formula	case	method	remark	segregation energy from a substitutional site in bulk Cu (negative if bound) [eV]
fcc Cu symmetric tilt Σ5 (210)/[001] GB with Hf solute	solute on the Cu site 2.6 Å away from the interface plane, boundary area of 0.86 nm² per solute atom	r2SCAN	this method missed its lab check	-0.26